- HfxCr1−xO2 (x = 0.875) in P21/c, chemically disordered alloy: DFT (r2SCAN) mean abs. μ_spin in Cr spheres 1.68 μB
- NO2Ti6 (10-10) in P-31m, top layer Ti2O, then Ti2N: DFT (r2SCAN) outward displacement of the outermost Ti atoms relative to the slab centre -0.13 Å, outward displacement of the outermost O atoms relative to the slab centre -0.03 Å
- Rb2Cu2TiS4 in P42/mcm, N on S's site: r2SCAN with HSE06 band edges ZPL position for electron capture by a center of charge 0 1.41 eV, lattice relaxation energy for electron capture by the 0 charge state 0.33 eV, mean phonon energy Eph for capture of an electron by the 0 charge state 42 meV, Huang–Rhys factor (lower bound) for electron capture in the 0 charge state 7.9, classical activation energy for non-radiative electron capture by a centre of charge 0 0.90 eV, Eem (radiative e⁻ capture, initial charge 0) 1.08 eV
- Ge6Mn6Sc (0001) in P6/mmm, top layer half a plane of Ge, then Ge: DFT (r2SCAN) outward displacement of the outermost Ge atoms relative to the slab centre 0.07 Å
- MgHg2Cd2Se5 in I-4m2, (1110) surface, ending in MgHg2Cd2Se5 over MgHg2Cd2Se5, from the bulk band edges: hybrid DFT (HSE06) EA 5.04 eV
- AgF6NiZn (010) in C2/c, top layer Zn, then 2 F and NiF2, from the bulk band edges: hybrid DFT (HSE06) ionisation energy 7.92 eV
- geikielite (magnesium titanate), oxygen self-interstitial (O_{i}): r2SCAN with HSE06 band edges (remark: further charges may be stable) PL FWHM (300 K, hole capture, initial charge -2) 0.71 eV
- CdGaPS in R3m, antisite gallium on the cadmium sublattice (Ga_{Cd}): r2SCAN with HSE06 band edges transition level ε(+1/0) measured from the VBM 2.11 eV, transition level ε(+1/0) measured down from the CBM 0.02 eV
- B6GaO18Sr6Y (3-2-12) in R-3, top layer O, then O and 2 O: DFT (r2SCAN) γ_surf 0.88 J m⁻²
- wurtzite gallium nitride in P63mc, complex formed by arsenic on the nitrogen site and magnesium on the gallium site (As_{N}–Mg_{Ga}): hybrid DFT (HSE06) (remark: As_N–Mg_Ga(+3) has rearranged away from the named sites; As_N–Mg_Ga can rearrange into a lower defect) transition level ε(+3/0) measured from the VBM 0.43 eV, transition level ε(+3/0) measured down from the CBM 2.76 eV
- Ta2V0.25Co0.75O6 in P42/mnm, random alloy: r2SCAN+U average V–O bond length 2.12 Å, average Co–O bond length 2.11 Å
- Bi2O2Te (bismuth oxytelluride) in I4/mmm, (101)-oriented surface, top layer Bi, then O: DFT (r2SCAN) γ_surf 0.43 J m⁻²